Simulation summary

At the r2SCAN with HSE06 band edges level, a Ba-site vacancy (VBa) in Ba2Y2O5 [C2/m] (remark: further charges may be stable) shows a spectral width of the emission at T = 300 K (e⁻ capture, initial q = -1) of 0.58 eV. According to r2SCAN, a random alloy of CuGa0.375B0.625S2 [I-42d] has a heat of mixing of 32.4 meV per atom, a ΔH_mix/[x(1 − x)] of 0.553 eV per shared site, a crystallographic density D_x of 4.25 g cm⁻³ and a deviation from Vegard's law, (V − V_Vegard)/V_Vegard of 0.1 %.